{"formula": "GaAs", "case": "oxygen-for-arsenic substitution complexed with a tellurium-for-arsenic substitution (O_As–Te_As), charge +1, spin 1/2, about C1 symmetry", "xc": "PBEsol on HSE06 geometries", "remark": "this charge is never the stable one", "combined contribution of all arsenic atoms to the net spin magnetisation [electrons]": 0.34, "combined contribution of all gallium atoms to the net spin magnetisation [electrons]": 0.56, "combined contribution of all oxygen atoms to the net spin magnetisation [electrons]": 0.08, "combined contribution of all tellurium atoms to the net spin magnetisation [electrons]": 0.01}